DFT results

transition structure for formation of TaH2F3 and SiH3F via gas-phase ligand exchange of TaHF4 with SiH4, on the S = 0 spin surface | ωB97X-D3(BJ) | absolute value of the imaginary frequency 314 cm^-1 | additional inter-reactant Ta–Si bond distance 3.05 Å | Ta-Si MBO (additional reactant–reactant bond) 0.20 | Hirshfeld group charge Q of the atoms originating from the first reactant -0.03 e
transition structure for formation of HfClI3 and BCl2I via gas-phase ligand exchange of HfI4 with BCl3, step 1 of the 2-step singlet mechanism | ωB97X-D3(BJ) | absolute value of the imaginary frequency 65 cm^-1 | Hirshfeld group charge Q of the atoms originating from the first reactant 0.01 e
transition state of the gas-phase abstraction Cu(P(CH3)3)Cp + NH2 → Cu(P(CH2)(CH3)2)Cp + NH3, on the S = 1/2 spin surface | ωB97X-D3(BJ) | absolute value of the imaginary frequency 1095 cm^-1 | additional inter-reactant Cu–N bond distance 1.99 Å | Cu-N MBO (additional reactant–reactant bond) 0.61 | Hirshfeld group charge Q of the atoms originating from the first reactant 0.12 e | summed atomic spin populations Σρ_spin of the reactant 1 fragment 0.89
transition state of the gas-phase oxidative addition Rh(Me-amd)(CO)2 + Cl2 → Rh(Me-amd)Cl2(CO)2, singlet path; Me-amd: N,N'-dimethylacetamidinate | ωB97X-D3(BJ) (remark: spin-contaminated) | absolute value of the imaginary frequency 79 cm^-1 | Hirshfeld group charge Q of the atoms originating from the first reactant 0.45 e | absolute net spin density on the first-reactant fragment 0.84
gas-phase insertion transition state [NiCl2···SiF2]‡ leading to Ni(SiClF2)Cl, triplet pathway, step 2 of 2 | ωB97X-D3(BJ) | absolute value of the imaginary frequency 72 cm^-1 | Hirshfeld group charge Q of the atoms originating from the first reactant -0.02 e | summed atomic spin populations Σρ_spin of the reactant 1 fragment 1.87
gas-phase oxidative-addition TS for RhCl(CO) + HF → RhHClF(CO), on the S = 0 spin surface | ωB97X-D3(BJ) | absolute value of the imaginary frequency 1068 cm^-1 | Hirshfeld group charge Q of the atoms originating from the first reactant 0.19 e
transition state of the gas-phase abstraction Ir(acac)3 + OH → Ir(CH3C(O)CHC(CH2)O)(acac)2 + H2O, doublet path; acac: acetylacetonate | ωB97X-D3(BJ) | absolute value of the imaginary frequency 1295 cm^-1 | Hirshfeld group charge Q of the atoms originating from the first reactant 0.12 e | summed atomic spin populations Σρ_spin of the reactant 1 fragment 0.37
transition state for conversion of TaH2(CH3O)3 and H2 into TaH3(CH3O)2 and CH3OH by homogeneous vapor-phase protonolysis, on the S = 0 spin surface | ωB97X-D3(BJ) | absolute value of the imaginary frequency 1166 cm^-1 | additional inter-reactant Ta–H bond distance 2.01 Å | Ta-H MBO (additional reactant–reactant bond) 0.23 | Hirshfeld group charge Q of the atoms originating from the first reactant -0.01 e
the transition state of the gas-phase protolysis MoI4 + HCl → MoClI3 + HI, triplet path | ωB97X-D3(BJ) | absolute value of the imaginary frequency 324 cm^-1 | Hirshfeld group charge Q of the atoms originating from the first reactant -0.09 e | summed atomic spin populations Σρ_spin of the reactant 1 fragment 1.98
transition structure for formation of SiH(CH3)3 and GeH3Cl via gas-phase ligand exchange of SiCl(CH3)3 with GeH4, on the S = 0 spin surface | ωB97X-D3(BJ) | absolute value of the imaginary frequency 197 cm^-1 | additional inter-reactant Si–Ge bond distance 3.02 Å | Si-Ge MBO (additional reactant–reactant bond) 0.18 | Hirshfeld group charge Q of the atoms originating from the first reactant -0.12 e
transition state for conversion of RuH2(PF3)4 and HCl into RuHCl(PF3)4 and H2 by homogeneous vapor-phase protonolysis, on the S = 0 spin surface | ωB97X-V | absolute value of the imaginary frequency 177 cm^-1 | Hirshfeld group charge Q of the atoms originating from the first reactant -0.11 e
transition state of the gas-phase ligand exchange NiCl2 + Si(CH3)3(N(CH3)2) → Ni(N(CH3)2)Cl + SiCl(CH3)3, triplet pathway | ωB97X-D3(BJ) | absolute value of the imaginary frequency 161 cm^-1 | Hirshfeld group charge Q of the atoms originating from the first reactant -0.07 e | summed atomic spin populations Σρ_spin of the reactant 1 fragment 1.79
transition state of the gas-phase abstraction Al(N(CH3)2)3 + O → Al(CH3NCH2)(N(CH3)2)2 + OH, triplet pathway | ωB97X-D3(BJ) | absolute value of the imaginary frequency 1470 cm^-1 | additional inter-reactant Al–O bond distance 1.75 Å | Al-O MBO (additional reactant–reactant bond) 1.13 | Hirshfeld group charge Q of the atoms originating from the first reactant 0.39 e | summed atomic spin populations Σρ_spin of the reactant 1 fragment 1.44
the second transition state in the aqueous cleavage of the Si-N bond of Si(NHSiH3)(NH2)2-NH2 (a cluster model of silicon nitride) by water (helped by H3PO4), 3 further explicit waters, etchant at 1 mol/L, associative path; at this point: 2 H transfers | B3LYP-D4/C-PCM | absolute value of the imaginary frequency 880 cm^-1
transition structure for formation of SiHClI2 and SiHCl3 via gas-phase ligand exchange of SiH2I2 with SiCl4, on the S = 0 spin surface | ωB97X-D3(BJ) | absolute value of the imaginary frequency 135 cm^-1 | length of the additional Si–Si bond between the two reactants 2.98 Å | Mayer bond order of the additional Si–Si bond between the two reactants 0.13 | Hirshfeld group charge Q of the atoms originating from the first reactant -0.02 e
transition state of the gas-phase protolysis Sc(Me-amd)Cp2 + CH3OH → Sc(CH3O)Cp2 + HMe-amd, singlet path; HMe-amd: N,N'-dimethylacetamidine, Me-amd: N,N'-dimethylacetamidinate | ωB97X-D3(BJ) | absolute value of the imaginary frequency 82 cm^-1 | Hirshfeld group charge Q of the atoms originating from the first reactant -0.08 e